[r2SCAN+rVV10] InTa2Te4 in Imm2: field gradient Vzz (In) = -1.50 ×10²¹ V/m², field gradient's asymmetry (In) = 0.57, quadrupole coupling size (In) = 27.9 MHz, highest NQR line (In) = 4.53 MHz, field gradient Vzz (Ta) = -14.2 ×10²¹ V/m², field gradient's asymmetry (Ta) = 0.04
[r2SCAN+rVV10] Ag2BaSSiTe3 in Cm, monoclinic: field gradient Vzz (Ag) = 9.00 ×10²¹ V/m², field gradient's asymmetry (Ag) = 0.12, field gradient Vzz (Ba) = 1.93 ×10²¹ V/m², field gradient's asymmetry (Ba) = 0.32, quadrupole coupling size (Ba) = 11.0 MHz, highest NQR line (Ba) = 5.61 MHz
[r2SCAN+U] BaPbCu2F8 in I422: field gradient Vzz (Ba) = 7.00 ×10²¹ V/m², field gradient's asymmetry (Ba) = 0.00, quadrupole coupling size (Ba) = 39.9 MHz, highest NQR line (Ba) = 20.0 MHz, field gradient Vzz (Pb) = 2.71 ×10²¹ V/m², field gradient's asymmetry (Pb) = 0.00
[r2SCAN] B4TiW3 in Pmm2, orthorhombic: field gradient Vzz (Ti) = 0.24 ×10²¹ V/m², field gradient's asymmetry (Ti) = 0.78, quadrupole coupling size (Ti) = 1.42 MHz, highest NQR line (Ti) = 0.284 MHz
[r2SCAN] Fe3Rh2Pd in P4/mmm: field gradient Vzz (Rh) = 2.39 ×10²¹ V/m², field gradient's asymmetry (Rh) = 0.00, field gradient Vzz (Pd) = -1.74 ×10²¹ V/m², field gradient's asymmetry (Pd) = 0.00, quadrupole coupling size (Pd) = 27.8 MHz, highest NQR line (Pd) = 8.34 MHz
[r2SCAN+U+rVV10] Cl5ORb2W in I4mm, tetragonal: field gradient Vzz (O) = -5.58 ×10²¹ V/m², field gradient's asymmetry (O) = 0.00, quadrupole coupling size (O) = 3.45 MHz, highest NQR line (O) = 1.04 MHz
[r2SCAN] CN3Ti4 in R-3m, rhombohedral: field gradient Vzz (C) = 0.06 ×10²¹ V/m², field gradient's asymmetry (C) = 0.00
[r2SCAN+rVV10] Na8Sb4Si in Fd-3m, cubic: field gradient Vzz (Si) = 0.00 ×10²¹ V/m², field gradient Vzz (Sb) = 32.3 ×10²¹ V/m², field gradient's asymmetry (Sb) = 0.00, quadrupole coupling size (Sb) = 425 MHz, highest NQR line (Sb) = 127 MHz
[r2SCAN] Mn3Pd2Pt3 in Cmmm, orthorhombic: field gradient Vzz (Pd) = 2.73 ×10²¹ V/m², field gradient's asymmetry (Pd) = 0.92, quadrupole coupling size (Pd) = 43.5 MHz, highest NQR line (Pd) = 11.7 MHz
[r2SCAN+U] BaCoF5 in C2/m: field gradient Vzz (Ba) = -5.90 ×10²¹ V/m², field gradient's asymmetry (Ba) = 0.53, quadrupole coupling size (Ba) = 33.7 MHz, highest NQR line (Ba) = 17.6 MHz, field gradient Vzz (Co) = 14.4 ×10²¹ V/m², field gradient's asymmetry (Co) = 0.58
[r2SCAN] SmPdIn in P-62m: field gradient Vzz (In) = -4.94 ×10²¹ V/m², field gradient's asymmetry (In) = 0.12, quadrupole coupling size (In) = 92.2 MHz, highest NQR line (In) = 15.3 MHz
[r2SCAN] Ba2O18Te3V4 in C2/c, monoclinic: field gradient Vzz (Ba) = -4.00 ×10²¹ V/m², field gradient's asymmetry (Ba) = 0.82, quadrupole coupling size (Ba) = 22.8 MHz, highest NQR line (Ba) = 12.6 MHz